HSE run on ScAgV2O7 in C2, neutral O vacancy (site 3 of 4), 33-atom cell, from the pure elements (remark: doubtful: it includes the strain energy of another functional's geometry) finished: E_form = 3.76 eV